HSE gives orthorhombic MnFe8Pd2Ni (Pmm2) a D(E) averaged from about 0.4 eV below to about 0.4 eV above EF of 0.339 states/eV per atom, a spin polarization around the Fermi energy of -49.31 % and a largest local magnetic moment (spin contribution) of 3.655 μB.

PBEsol+DMFT predicts that cubic TlMnBr3 (Pm-3m) (cell parameters taken from TlMnCl3) has a maximum long-time d-shell magnetic moment in the paramagnetic phase of 4.753 μB and a max. instantaneous d moment of 4.777 μB.

GFN1-xTB (tight binding) predicts that CuPt-ordered Ga2PAs has a lowest ω_opt(Γ) (< 0 if imaginary) of 58.86 cm⁻¹.

r²SCAN gives NaBaHgSb (F-43m) a theoretical minimum vertical band gap of 1.317 eV.